Computed values

We ran DFT-PBEsol on AlIn2As2Sb (space group Imm2) and found that its E_form is -0.18 eV per atom.